First-principles data

[PBE0-D3(BJ)] gas-phase reaction Ru(CO)4(py) → Ru(CO)4 + pyridine, py: pyridine: reactant Ru-N distance to the leaving group = 2.177 Å, sum of Wiberg-Mayer bond orders to the leaving ligand = 0.32, relaxed force constant of the breaking bond = 145 N/m, q_Bader(LG), reactant (LG = leaving group) = 0.13 e, unrelaxed electronic dissociation energy = 182 kJ/mol
[PBE0-D3(BJ)] the gas-phase reaction Ru(acnac)2 → Ru(acnac) + acnac, acnac: 4-methylamino-3-penten-2-onato: reactant Ru-N distance to the leaving group = 2.065 Å, reactant Ru-O distance to the leaving group = 2.003 Å, sum of Wiberg-Mayer bond orders to the leaving ligand = 0.95, q_Bader(LG), reactant (LG = leaving group) = -0.59 e, unrelaxed electronic dissociation energy = 536 kJ/mol